Simulation summary

formula  case  method  remark  result
H-terminated Si(111) (one H per surface Si atom)  etch step (*Si)3Si(OH) + H2O(g) + H2O(g) → (*Si)2Si(OH)2 + *SiH + H2O(g) (H2O breaking the Si-Si back bond, with a second H2O as the proton's relay), 1.15 nm² surface cell  r2SCAN+rVV10  its k-points omit Γ, so the gap may be too wide  bottom of the slab's unoccupied states relative to vacuum at the end of the step, with any evolved gas removed -3.54 eV
C in place of one Ni atom 1.4 Å below the Al-terminated NiAl(100) surface  C relaxes off the site  rev-vdW-DF2  this method missed its lab check on pure metals; the clean slab may be magnetic  substitution energy with C referenced to gas-phase CH4 minus 2 H2 and Ni to ferromagnetic bulk Ni 1.99 eV
H_i at the fcc Cu asymmetric Σ75 (3 -4 0)/(2 -11 10) GB (52.2° misorientation)  site ranked 3 of 151 by stability with a machine-learned interatomic potential (1 = most stable), 1.04 solute atoms/nm²  RPBE  not checked against measurements; may depend on the cell's size  energy change on moving the solute from its most stable site in bulk Cu to this site (negative if bound) -0.21 eV
w-AlN  Al-site Mg, charge state -1  r²SCAN  such values missed their lab check  ΔE_B(N 1s) relative to the perfect crystal (initial state, mean of 3 atoms 2.0 Å from the defect centre) -1.20 eV; N 1s binding energy shift relative to defect-free bulk in the initial-state approximation (single atom 2.1 Å from the defect centre) -1.08 eV; N 1s binding energy shift relative to defect-free bulk in the initial-state approximation (single atom 3.1 Å from the defect centre) -0.41 eV